Simulation summary

At the r2SCAN on HSE06 geometries level, substitutional molybdenum on the hafnium site in monoclinic HfO₂ in P2₁/c (charge -2, spin 1, about C1 symmetry, nucleus: Mo with 6 O at 2.06 to 2.36 Å, part of the defect and with the most spin) (remark: not checked against measurements; this charge is never the stable one; the sign means little, as η is near 1) shows a quadrupole coupling constant e²qQ/h of ⁹⁵Mo of 3.71 MHz.